Computed values

formula & space group & case & observed & method & remark & result \\
\hline
CaLaAlO4 & Cmcm & - & - & r²SCAN & - & bulk modulus 168 GPa \\
Sc$_6$Ga$_2$N & #225 & - & - & r²SCAN & - & bulk modulus 85 GPa \\
CuZn2GaTe4 & I-42m & - & - & DD-RSH-CAM with spin-orbit coupling & - & computed excess of the least direct gap over the band gap by DD-RSH-CAM 0.02 eV \\
La$_2$MgMnO$_6$ & #148 & - & - & r²SCAN & - & volume 12 Å³ per atom \\
Cu$_2$AlSi$_2$ & #129 & (112)-oriented surface & - & r²SCAN & - & work function 4.6 eV \\
Sc$_2$ZnGe$_2$ & #127 & (211)-oriented surface & - & r²SCAN & - & surface energy 1.2 J/m² \\
BaPd$_4$Tl$_2$ & #140 & - & - & Meep, on r2SCAN & - & wire-grid extinction ratio at 193 nm 13.2 dB; wire-grid transmittance at 193 nm 24 % \\
Ba3Er4O9 & R32 & - & - & r2SCANh & without LO-TO splitting & highest zone-center phonon frequency 694 cm⁻¹ \\
CdAsP & #24 & - & - & Boltzmann equation in r2SCAN & - & share of the lattice thermal conductivity that is tunnelling between modes at 300 K by the Boltzmann equation in r2SCAN 1.83 %; ratio of the best direction's lattice thermal conductivity to the worst's at 300 K by the Boltzmann equation in r2SCAN 1.67; lattice thermal conductivity in its worst direction at 300 K by the Boltzmann equation in r2SCAN 3.31 W/(m K); mean width of the phonons, as a share of their frequency, at 300 K by the Boltzmann equation in r2SCAN 1.58 %; mean lattice thermal conductivity in r2SCAN at 300 K 4.24 W/(m K) \\
caesium pentafluorotellurate(IV) & #62 & - & - & HSE06 & - & computed least direct gap 6.36 eV; computed band gap with spin-orbit coupling 6.28 eV \\
schafarzikite-type MgSb$_2$O$_4$ & - & - & density 5.09 g/cm³ & HSE06 & - & computed least direct gap 3.48 eV; computed band gap with spin-orbit coupling 3.46 eV; density 5.08 g/cm³; energy above competing phases -46 meV/atom \\
monoclinic strontium aluminosilicate & #15 & - & - & r²SCAN & - & net magnetic moment 0.0 μB per atom \\
Cu$_3$VTe$_2$S$_2$ & #35 & - & - & HSE06 & - & computed band gap 1.2 eV \\
Sc$_2$Ti$_2$O$_7$ & #12 & - & - & r²SCAN & - & electronic permittivity 4.28; lowest optical vibration 103 cm⁻¹; highest vibration at Γ, with the longitudinal shift 998 cm⁻¹; polar coupling factor 1/ε∞ − 1/ε0 0.1675 \\
dipotassium tritelluride & #36 & (131)-oriented surface & - & r2SCAN+rVV10 & - & surface energy 0.3 J/m² \\
magnesium thiochromite & #12 & - & - & r²SCAN & - & shear modulus 46 GPa; Young's modulus 114 GPa \\